Calculated properties

rev-vdW-DF2 run on solid Bi2(Et)4Te, molecular P43212 phase with a 4-formula-unit primitive cell (remark: this method missed its lab check on differences between like compounds; probably too high, as the crystal has no thermal expansion or disorder; a very soft mode may overstate the entropy and pressure) finished: sublimation entropy ΔS_sub at 298 K and 1 bar = 257 J/(mol K)